Simulation summary

DFT (r2SCAN) gives half-Heusler TiPtGe (F-43m) (-1.5% biaxial strain in the (110) plane) a calculated band gap of 1.0 eV.